Within r2SCAN+U, K2CuUCl8 (potassium copper uranium chloride) (space group P2/m, No. 10) is found to have a depth of the other spin channel's band edge below the valence band maximum of 0.27 eV and a fully spin-polarised energy range at the bottom of the conduction band of 0.93 eV.
RbNiRhBr6 (rubidium nickel rhodium bromide) (space group P312, No. 149) was studied in r2SCAN+U+rVV10, where its depth of the other spin channel's band edge below the valence band maximum equals 0.01 eV and its fully spin-polarised energy range at the bottom of the conduction band equals 0.02 eV.